Simulation summary

MgV4O8 (space group Cm, No. 8) by r2SCAN+U → average QTAIM charge of Mg 1.76 e, average QTAIM charge of V 2.07 e, average QTAIM charge of O -1.25 e
InGa3 (space group Fm-3m) by DFT (r2SCAN) → average QTAIM charge of In 0.16 e, average QTAIM charge of Ga -0.05 e
Na4NiSeO6 (space group C2, No. 5) by r2SCAN+U → average QTAIM charge of Na 0.86 e, average QTAIM charge of Ni 1.28 e, average QTAIM charge of Se 2.75 e, average QTAIM charge of O -1.25 e
Sr2BiSb2 (space group Immm, No. 71) by r2SCAN+rVV10 → average QTAIM charge of Sr 1.39 e, average QTAIM charge of Bi -0.50 e, average QTAIM charge of Sb -1.14 e